DFT results

crystal  theory  remark  log10(k1/s⁻¹), forward step, T = 200 °C  log10(k1/s⁻¹), forward step, T = 300 °C  log10(k1/s⁻¹), forward step, T = 400 °C  log10 of the reverse rate constant in s⁻¹ at 300 °C, per site at unit coverages  log10 of the reactive uptake coefficient per gas-surface collision at T = 300 °C
cleavage of chlorine from surface-bound Si₂Cl₆, with SiCl₂SiCl₃ and Cl both staying adsorbed, on NbSi₂(101̄2) terminated by silicon  harmonic transition-state theory on r2SCAN+rVV10//rev-vdW-DF2  the same calculation in rev-vdW-DF2 missed its lab check on barriers  8.0  8.7  9.2  -2.8  -4.0
splitting of surface-bound AlH₃(N(CH₃)₃) into surface-bound AlH₃ and N(CH₃)₃ fragments on the (0001) face of ruthenium  harmonic transition-state theory on rev-vdW-DF2  this method missed its lab check on barriers; it probably has a faster way to split  0.0  2.5  4.2  6.8  0.0